Simulation summary

compound  case  method  remark  nuclear quadrupole coupling constant C_Q of ¹⁷O [MHz]
amorphous phase of InGaZnO4 (270 K/ps quench)  O atom (bonded to 1 In, 1 Ga and 1 Zn at 1.92 to 2.07 Å), defect-free, quenched sample 7  HSE06 on r2SCAN geometries  such values missed their lab check; a learned potential made the glass; the sign means little, as η is near 1  -5.90